{"formula": "Br6 Ir1 Li1 Rb2", "sg": "Fm-3m", "xc": "r2SCAN+rVV10", "magnetic moment per atom [Bohr magnetons per atom]": 0.0}